{"compound": "monoclinic HfO2", "space_group": "P21/c", "system": "C on O's site next to In on Hf's site, in its lowest form at each charge", "method": "DD-r2SCAN", "remark": "the supercell may bias an open shell's anisotropy; not checked against measurements", "lowest principal elastic dipole moment at charge 0 (positive sign: defect expands the lattice) [eV]": 3.3, "P2 (q = 0), elastic dipole tensor eigenvalue with P1 ≤ P2 ≤ P3 (positive for expansion) [eV]": 8.1, "largest principal value of the elastic dipole tensor in charge state 0 (positive for lattice expansion) [eV]": 19.1}
{"compound": "4H-SiC", "system": "magnesium atom occupying a silicon lattice site adjacent to a magnesium atom occupying a silicon lattice site, in its lowest form at each charge", "method": "r2SCAN meta-GGA", "remark": "the spin is unsure; not checked against measurements", "lowest principal elastic dipole moment at charge -1 and EF = Ev (positive sign: defect expands the lattice) [eV]": 17.4, "intermediate principal value of the force dipole tensor (elastic dipole, positive for dilation of the crystal) in the -1 charge state, EF at the valence band top [eV]": 20.6, "largest principal value of the elastic dipole tensor in charge state -1 with the Fermi level at the VBM (positive for lattice expansion) [eV]": 25.5}